First-principles data

ωB97M-V/SMD//B3LYP-D4 with no outer waters gives aqueous [Ru(C3H2O4)2(H2O)2]²⁻ (octahedral, singlet, ligand bound by 4 carboxyl O; ligand, in any protonation state: malonate) an IAO charge on Ru of 0.86 e, a mean intrinsic atomic orbital charge per malonate ligand of -1.57 e, a mean IAO partial charge on the H₂O ligands of 0.14 e and a highest IAO charge on any H atom of 0.429 e.